First-principles data

1. defect chalcopyrite HgAl2Se4 [I-4], +1.5% biaxial strain in the (110) plane: WC calculated minimum direct band gap 1.321 eV
2. HfNb3N4 [Pmm2]: PET-MAD-S 1.6 (machine-learned potential) volume 10.9 Å³/atom
3. Ge$_2$Si$_3$C$_3$Sn$_2$ [R3m]: r2SCAN DOS near E$_F$ (about ±0.2 eV) 0.157 states/eV per atom
4. LaBiAl$_2$O$_6$ [Fm$\bar{3}$m]: HSE06@PBE calculated minimum direct band gap 3.808 eV
5. GeMoO$_5$ [Pmn2$_1$], -1.5% uniaxial strain along [010]: PBEsol DOS near E$_F$ (about ±0.4 eV) 0.132 states/eV per atom, strain energy per atom 5.717 meV per atom, stress along the uniaxial loading direction (positive for tension) -9.750 GPa
6. cubic perovskite LaAlO$_3$, +2% uniaxial strain along [110], other dimensions held: PBEsol calculated minimum direct band gap 3.345 eV; vs expt.: unstrained LaAlO3 (perovskite, R-3c): band gap = 5.6 eV
7. Au$_2$CuSn$_3$ [P$\bar{3}$m1], +1% uniaxial strain along [1-100]: r2SCAN DOS near E$_F$ (about ±0.4 eV) 0.325 states/eV per atom
8. Sc2InAlO6 [R3]: PBE CBM effective mass 0.47 mₑ
9. AgPdAl2 [Fm-3m], on the lattice of LiPdAl2: PBE (remark: without LO-TO splitting) highest phonon wavenumber at q = 0 (without LO–TO splitting) 287 cm^-1
10. Sn$_2$CO$_2$ [I$\bar{4}$m2]: PBE0 calculated minimum direct band gap 1.907 eV
11. La1 Sc1 Se8 Ta2 [Cm]: r2SCAN m$_h$* (harmonic average over directions) 2.289 mₑ
12. Cs$_2$CuBiF$_6$ [Fm$\bar{3}$m]: PBEsol volume 18.1 Å³/atom